We ran PET-MAD-S 1.6 (machine-learned potential) on Ti2Au4Cd3 (space group P-3m1) and found that its lowest optical phonon at the zone centre (negative if imaginary) is 38.07 cm⁻¹.